DFT (PBEsol) run on tetragonal Zn8RhSi7Sb16 in #82 finished: theoretical density = 5.35 g/cm³, energy above the lowest-energy combination of other phases = 123 meV atom⁻¹, total density of states (TDOS) at E_F = 0.16 per eV per atom
DFT (r2SCAN) run on tetragonal AgZr2Mg2 in #139 finished: theoretical density = 5.34 g/cm³, energy above the lowest-energy combination of other phases = 1 meV atom⁻¹, cohesive energy = 3.63 eV/atom, total density of states (TDOS) at E_F = 0.63 per eV per atom
DFT (r2SCAN) run on triclinic TaAl8Sc7F48 in #2 finished: theoretical density = 3.18 g/cm³, energy above the lowest-energy combination of other phases = 31 meV atom⁻¹, cohesive energy = 5.64 eV/atom
r²SCAN+rVV10 run on cubic GeAs4Se8 in #216 finished: theoretical density = 5.04 g/cm³, energy above the lowest-energy combination of other phases = 47 meV atom⁻¹, cohesive energy = 3.04 eV/atom
r²SCAN+rVV10 run on orthorhombic InRh2Si in #59 finished: theoretical density = 8.90 g/cm³, energy above the lowest-energy combination of other phases = 24 meV atom⁻¹, cohesive energy = 5.45 eV/atom, total density of states (TDOS) at E_F = 0.29 per eV per atom
DFT (r2SCAN) run on orthorhombic NbTa2 in #69 finished: theoretical density = 13.95 g/cm³, energy above the lowest-energy combination of other phases = 8 meV atom⁻¹, cohesive energy = 7.45 eV/atom, total density of states (TDOS) at E_F = 1.29 per eV per atom
DFT (r2SCAN) run on cubic SnMo7W24 in #225 finished: theoretical density = 16.92 g/cm³, energy above the lowest-energy combination of other phases = 53 meV atom⁻¹, cohesive energy = 7.26 eV/atom, total density of states (TDOS) at E_F = 0.32 per eV per atom
DFT (r2SCAN) run on chalcopyrite GaAgSe2 finished: theoretical density = 5.60 g/cm³, energy above the lowest-energy combination of other phases = -40 meV atom⁻¹, cohesive energy = 3.23 eV/atom; vs expt.: density = 5.76 g/cm³, cohesive energy = 3.651 eV per atom (mass spectrometry)